First-principles data

Q: What does r²SCAN give for the neutral point defect Co_Pt in PtCoCa₂N [P4/mmm, #123] (30 atoms per supercell) (remark: doubtful: the cells may be in different spin or electronic states, so their differences needn't come from the stated change)?
A: The electronic density of states near the Fermi level (within about 0.4 eV) is 0.356 states/eV per atom.

Task: estimate the MS-PBEl result for the point defect Ge_Se in 1T-TiSe₂ (1 of 18 replaced).
Answer: electronic density of states near the Fermi level (within about 0.4 eV) 0.368 states/eV per atom

Task: estimate the HSEsol result for a neutral H interstitial in Ir2NiCu2Al3 [Cmm2] (32-atom cell).
Answer: electronic density of states near the Fermi level (within about 0.4 eV) 0.326 states/eV per atom

Task: estimate the GGA-PBEsol result for BaCo2Ga9 [P6/mmm].
Answer: electronic density of states near the Fermi level (within about 0.4 eV) 0.224 states/eV per atom

Q: What does r2SCAN+SOC give for Cd substituting for Hg in Cu2HgGeSe2Te2 [C2] (1 in 4) (remark: doubtful: the average over energy may be far from the value at the Fermi level itself, and can even change the other way)?
A: The electronic density of states near the Fermi level (within about 0.4 eV) is 0.090 states/eV per atom.

Task: estimate the HSE result for the neutral point defect V_Co (site 5 of 5) in Ni₅Co₇ [Pmm2, #25] (36 atoms per supercell).
Answer: electronic density of states near the Fermi level (within about 0.4 eV) 0.301 states/eV per atom, spin polarization near EF -23.74 %, net spin magnetic moment per cell 51.47 Bohr magnetons and largest atomic spin magnetic moment 2.176 Bohr magnetons

Task: estimate the GGA-PBEsol result for Ni3Ti-type Pd₃Ti.
Answer: electronic density of states near the Fermi level (within about 0.4 eV) 0.482 states/eV per atom

Q: What does HSE give for the neutral point defect Ag_Sn (site 1 of 3) in Sn₄AlAg₃Sr₂ [P4̄m2, #115] (30 atoms per supercell)?
A: The electronic density of states near the Fermi level (within about 0.4 eV) is 0.251 states/eV per atom.

Task: estimate the HSE result for Sn4AsSeS2 [P2/m].
Answer: electronic density of states near the Fermi level (within about 0.4 eV) 0.314 states/eV per atom

Q: What does r²SCAN give for SnTi₂NbS₈ [C2, #5]?
A: The electronic density of states near the Fermi level (within about 0.4 eV) is 0.330 states/eV per atom.

Task: estimate the r2SCAN+SOC result for Ag3BiTe4 [C2/m].
Answer: electronic density of states near the Fermi level (within about 0.4 eV) 0.413 states/eV per atom

Task: estimate the r2SCAN+SOC result for NbTa₇N₄ [P3m1, #156].
Answer: electronic density of states near the Fermi level (within about 0.4 eV) 0.416 states/eV per atom